Simulation summary

V10Mo intermetallic (C2/m), (100) surface, 15.9 Å slab / HSE06 (remark: doubtful: it includes the strain energy of another functional's geometry) / surface energy 2.78 J m-2
W2Cr2CN3 (P-6m2) / BEEF-vdW / electronic density of states near the Fermi level (within about 0.4 eV) 0.591 states/eV per atom
Cs4KLiFe2F12 (R-3m), Pb_Fe, 1 of 4 replaced / r2SCAN+rVV10 / total magnetic moment per cell 16 μB / highest spin moment of any atom 4.144 μB
calcium iridium indium germanide Ca2Ir4InGe3 (C222), Ga_Ge (5-fold site), 1 of 9 replaced / HSE06 (remark: doubtful: the cells may differ in a second way, such as a distortion that only some of them made, so their differences needn't come from the stated change) / electronic density of states near the Fermi level (within about 0.4 eV) 0.289 states/eV per atom
NiSO4 (Cmcm) / PBEsol+DMFT (remark: not the ground state) / max. long-lived d moment (PM state) 1.885 μB / instantaneous d-shell moment (maximum over sites) 1.916 μB
strontium scandium antimonide SrScSb (I4/mmm), neutral Sb_Sc, 30-atom cell, chemical potentials of the pure elements / HSE06 (remark: doubtful: it includes the strain energy of another functional's geometry) / defect formation enthalpy ΔHf -0.67 eV
cesium lithium zirconium selenide Cs2Li2ZrSe4 (C222) / r²SCAN / lattice constant a 6.382 Å / lattice parameter b 14.33 Å / unit-cell parameter c 6.369 Å
Ni2Cu intermetallic (I41/amd) / r²SCAN / theoretical band gap 0.00 eV
CdSnO2 (P1), neutral Sn vacancy (site 1 of 3), 24-atom cell, from the pure elements / LAK (remark: doubtful: it includes the strain energy of another functional's geometry) / defect formation enthalpy ΔHf 5.87 eV
Sn3Ge8Si (P3m1), As_Si, 1 of 4 replaced / MS1 (remark: doubtful: it includes the strain energy of another functional's geometry) / energy of substitution 0.10 eV
CuBi intermetallic, Sb_Bi (11-fold site) in a sheet, 1 of 16 replaced / vdW-DF3-opt1 / work function Φ 3.98 eV
ordered NbW2.5Mo2.5 (C2/m) / PBEsol+DMFT / max. long-lived d moment (PM state) 0.067 μB / instantaneous d-shell moment (maximum over sites) 1.732 μB